Computed values

CsCoRuF6 (P-1, No. 2)
functional: r²SCAN+U
computed energy band gap: 0.66 eV

FrNaPo (P4/nmm, No. 129)
functional: HSE06 hybrid DFT
computed energy band gap: 1.75 eV

Tl2CdUS4 (P2/m, No. 10)
functional: r²SCAN+rVV10
computed energy band gap: 0.46 eV

KBeCmF6 (P21/m, No. 11)
functional: HSE06 hybrid DFT
computed energy band gap: 7.52 eV

LaBi3Fe4O12 (Pm)
functional: r²SCAN+U
computed energy band gap: 2.37 eV

LiBe2PH2 (P21/m, No. 11)
functional: HSE06 hybrid DFT
computed energy band gap: 3.81 eV

CuSn2S4 (Fd-3m, No. 227)
functional: HSE06 hybrid DFT
computed energy band gap: 0.00 eV

NiPd (Pmma, No. 51)
functional: HSE06 hybrid DFT
computed energy band gap: 0.00 eV

ScAlSe3 (Ama2, No. 40)
functional: HSE06 hybrid DFT
computed energy band gap: 2.39 eV

La2YSe4 (Cmcm, No. 63)
functional: HSE06 hybrid DFT
computed energy band gap: 0.00 eV

FrEuO2 (P63/mmc)
functional: HSE06 hybrid DFT
computed energy band gap: 3.02 eV

KEu2MoO6 (C2/m, No. 12)
functional: HSE06 hybrid DFT
computed energy band gap: 0.09 eV

SrZnP2 (Pnma, No. 62)
functional: HSE06 hybrid DFT
computed energy band gap: 0.00 eV

CsMoSbO6 (Ima2, No. 46)
functional: HSE06 hybrid DFT
computed energy band gap: 3.88 eV

Rb2CdCr2O8·2H2O (P-1)
functional: HSE06 hybrid DFT
computed energy band gap: 4.13 eV

Tutton salt Tl2Ni(SO4)2·6H2O
functional: HSE06 hybrid DFT
computed energy band gap: 5.89 eV